Simulation summary

At the r2SCAN meta-GGA level, NbRh2Zn [I4/mmm] (remark: metallic, and in good metals electrons carry most of the heat) shows an electronic thermal conductivity κ_e at 300 K estimated using the Wiedemann-Franz law of 51 W/m-K, a B/G of 2.71, a longitudinal speed of sound of 5.70 km/s, a speed of sound (transverse waves) of 2.84 km/s, a mean acoustic wave velocity of 3.18 km/s, a Θ_D of 388 K and a κ_min of 1.1 W/m-K.